First-principles data

* F abstraction from ZrF4* by adsorbed Al(N(CH3)2)2, giving Al(N(CH3)2)2F* and ZrF3*, on D023-structured ZrAl3(110) with Al termination: rev-vdW-DF2 (remark: this method missed its lab check) activation barrier from reactants adsorbed at infinite separation 0.85 eV
* AlH(CH3)2Cl* + Cu* → Al(CH3)2Cl* + CuH* step on Al/Cu-terminated θ-phase CuAl2(101): optB88-vdW//rev-vdW-DF2 (remark: the same calculation in rev-vdW-DF2 missed its lab check; a bond is so stretched that an adsorbate may be little more than its pieces; the saddle has no imaginary mode on a rigid slab) activation barrier from reactants adsorbed at infinite separation 0.32 eV
* reaction Rh(MeCp)(chd)* + H* → Rh(chd)* + MeCpH* on Rh(211), MeCpH: 1-methylcyclopentadiene, chd: 1,3-cyclohexadiene: optB88-vdW//rev-vdW-DF2 (remark: the same calculation in rev-vdW-DF2 missed its lab check; an adsorbate's ring lies on the surface, and has nearly left its metal; the saddle is only one stage's, and another may be higher; a lower path, on which other bonds change too, may exist; DFT didn't follow the whole path) activation barrier from reactants adsorbed at infinite separation 1.08 eV
* the reaction Ir(CH2CHCH2)3* + H* → Ir(CH2CHCH2)2* + CH3CHCH2* on Ir(100): RPBE//rev-vdW-DF2 (remark: only an estimate, as no saddle converged) activation barrier from reactants adsorbed at infinite separation 0.33 eV
* reaction Pt(MeCp)(CH3)3* + H* → Pt(MeCp)(CH3)2* + CH4* on Pt(111): RPBE//rev-vdW-DF2 activation barrier from reactants adsorbed at infinite separation 1.39 eV
* reaction Co(tmeda)Cl2* + O* → Co(CH3N(CH3)CH2CHN(CH3)CH3)Cl2* + OH* on Co(0001), tmeda: tetramethylethylenediamine: r2SCAN+rVV10//rev-vdW-DF2 (remark: the same calculation in rev-vdW-DF2 missed its lab check; a bond is so stretched that an adsorbate may be little more than its pieces; its magnetic state may differ from rev-vdW-DF2's; the barrier may be far too high, as the path may not begin at the reactant's lowest pose; further bonds break past the saddle) activation barrier from reactants adsorbed at infinite separation 2.85 eV
* reaction Ru(EtCp)(dmpd)* + O* → Ru(EtCp)* + CH3C(CH2)CHC(CH3)CH2O* on Ru(10-11), dmpd: 2,4-dimethylpentadienyl: rev-vdW-DF2 (remark: this method missed its lab check; only an estimate, as no saddle converged) activation barrier from reactants adsorbed at infinite separation 0.60 eV
* surface reaction MoCl5* + SiCl3* → MoCl4* + SiCl4* on an Si-terminated (10-11) slab of hexagonal MoSi2: optB88-vdW//rev-vdW-DF2 (remark: the same calculation in rev-vdW-DF2 missed its lab check; the surface itself rearranges; further bonds break past the saddle) activation barrier from reactants adsorbed at infinite separation 0.93 eV